{"formula": "NiPdSi₂", "sg": "Pmc2₁, #26", "case": "-3% biaxial strain in (100), no Poisson relaxation", "xc": "DFT-PBE", "computed band gap [eV]": 0.00}
{"formula": "ZnAl6SiN8", "sg": "Pm", "case": "-0.75% biaxial strain in the (010) plane", "xc": "DFT-PBE", "computed band gap [eV]": 3.42}
{"formula": "Cd2SeTe", "sg": "P3m1", "xc": "PBEsol0", "computed band gap [eV]": 1.73}
{"formula": "N₆SiZr₅", "sg": "C2/m, #12", "xc": "DFT (LDA)", "computed band gap [eV]": 0.00}